Simulation summary

- Co5 Ga1 Ni2 (space group Amm2), Ga-site Cd (CdGa), 1 in 4: PET-OMat-S (machine-learned potential) substitutional energy 2.0 eV
- Au2 Ga2 La1 Zn1(112̄0) surface (space group P3̄m1), 8.7 Å film: PET-MAD-S 1.6 (machine-learned potential) surface energy σ 1.0 J/m^2
- EuNiGe3 (space group I4mm), neutral Ni vacancy, 25-atom cell: DFT (r2SCAN) density of states N(E) averaged over approximately EF ± 0.4 eV 0.950 states/eV per atom, spin polarization around the Fermi energy 66.86 %, net spin magnetic moment per cell 33.96 Bohr magnetons, maximum local spin moment 6.808 Bohr magnetons
- Hf1 Mg2 O4(100) surface (space group C2/m), 5.3 Å film: DFT (r2SCAN) theoretical bandgap 4.6 eV
- Hf1 Mo1 Si4(110) surface (space group P4/mmm), 9.1 Å film: hybrid DFT (HSE06) density of states N(E) averaged over approximately EF ± 0.2 eV 0.335 states/eV per atom
- Sc4Ti4Si3Ge (space group I4mm): PET-OMAD-S (machine-learned potential) volume per atom 18 Å^3/atom
- Mo3 S2 Te6 Ti1 (space group Pm), Mo-site Fe (FeMo) (next to 2 S and 4 Te), 1 in 6: hybrid DFT (HSE06) net spin magnetic moment per cell 1.823 Bohr magnetons, maximum local spin moment 3.229 Bohr magnetons
- O6 Ru1 Te1 Tl1(112̄0) surface (space group P312), 5.3 Å film: DFT (r2SCAN) (remark: doubtful: it includes the strain energy of another functional's geometry) surface energy σ 0.6 J/m^2
- Fe3GaGe2 (space group P6/mmm): DFT (r2SCAN) density of states N(E) averaged over approximately EF ± 0.4 eV 0.448 states/eV per atom, spin polarization around the Fermi energy -21.18 %, maximum local spin moment 2.284 Bohr magnetons
- Al1 In1 Mg1 Te4 (space group Ama2): MGGAC theoretical bandgap 2.1 eV
- Al1 Pt2 Sc3(100) surface (space group Immm), 7.1 Å film: HISS+SOC theoretical bandgap 0.0 eV
- Ag8 Cu1 (space group P3̄m1), neutral Cu vacancy defect (VCu), 36-atom cell, Ag-rich: r2SCAN+SOC (remark: doubtful: it includes the strain energy of another functional's geometry) defect formation enthalpy ΔHf 1.0 eV